TaTi2AlB (P4/mmm, #123) / PET-MAD-S 1.6 (machine-learned potential) / elastic tensor component C44: 71.40 GPa / isotropic Poisson ratio (VRH): 0.260 / isotropic aggregate VP: 6.478 km s⁻¹ / transverse elastic wave velocity in the polycrystal: 3.687 km s⁻¹ / θD from elastic constants: 489.4 K
CoAuAgIn2 (P3m1, #156) / MACE-MPA-0 (machine-learned potential) / elastic tensor component C44: 28.01 GPa / isotropic Poisson ratio (VRH): 0.352 / isotropic aggregate VP: 3.337 km s⁻¹ / transverse elastic wave velocity in the polycrystal: 1.593 km s⁻¹ / θD from elastic constants: 197.3 K